Within r2SCAN+rVV10, Co1 Mg4 Ni1 O6 in C2/m (remark: doubtful: it includes the strain energy of another functional's geometry) is found to have a formation energy of -2.4 eV/atom.